Computed values

SrPb2NpO6 (space group R3)
functional: r2SCAN
μ_0M: 0.070 T

CaLa9Cr5Ti5O30 (space group P1)
functional: r²SCAN+U
μ_0M: 0.019 T

LaCeAl2O6 (space group R32)
functional: r²SCAN+U
μ_0M: 0.11 T

LaMnPdSi2 (space group I-4m2)
functional: r2SCAN
μ_0M: 0.51 T
spin polarization at the Fermi level: 21 %

MnSe2Br (space group C2/m)
functional: r²SCAN+rVV10
μ_0M: 0.37 T
spin polarization at the Fermi level: 73 %

BaCo4As12 (space group Im-3)
functional: r2SCAN
μ_0M: 0.079 T
spin polarization at the Fermi level: 100 %

TaMoSe4 (space group P-6m2)
functional: r²SCAN+rVV10
μ_0M: 0.066 T
spin polarization at the Fermi level: -31 %

Sc2Mn (space group I4/mmm)
functional: r2SCAN
μ_0M: 0.40 T
spin polarization at the Fermi level: -37 %